## AgAuSe in P21/m
GW (G0W0@r2SCAN) results
calculated band gap: 1.32 eV

## SnPtS₂Te₂ in No. 10
HSE06+D3(BJ) results
calculated band gap: 0.68 eV

## Na3LuF6 in R3
optB88-vdW results
calculated band gap: 5.81 eV

## CaAgO2 in C2/m
HSE06 results
calculated band gap: 1.26 eV

## SrCdO2 in Pnma, on the lattice of SrZnO2
r2SCAN+D3(BJ)-ATM results
calculated band gap: 1.36 eV

## CsNaPdH₂ in No. 107, -0.75% isotropic strain within the (001) plane
r²SCAN results
calculated band gap: 0.60 eV

## Zr3NbPd8 in C2/m
HSE06 results
calculated band gap: 0.00 eV

## 2H-silicon carbide in No. 186, +0.8% isotropic strain within the (112̄0) plane
HSE06 results
calculated band gap: 3.24 eV
experimental value: unstrained SiC (2H, P63mc): band gap = 3.2 eV

## CsSrH2F in P4/mmm, at 1 GPa
r2SCAN+D3(BJ)-ATM results
calculated band gap: 3.09 eV

## ScAl3N4 in R3m, +1.5% biaxial strain in the (0001) plane
HSEsol results
calculated band gap: 4.11 eV

## zirconium diselenide in No. 186, at the lattice parameters of TiSe₂
optB88-vdW results
calculated band gap: 0.00 eV
experimental value: unstrained ZrSe2 (P-3m1): band gap = 1.2 eV

## BaSr2PbSb2O in I4mm
LDA results
calculated band gap: 0.75 eV

## Ti₄NbVSi₄ in No. 83
HSE06 results
calculated band gap: 0.00 eV

## BeZnIBr₃ in No. 1
HSE06+D3 results
calculated band gap: 4.99 eV

## Ba₂YS₃ in No. 164
r²SCAN results
calculated band gap: 0.00 eV

## Ga₅NP₄ in No. 82, at the lattice parameters of Al₅NP₄
MGGAC results
calculated band gap: 2.30 eV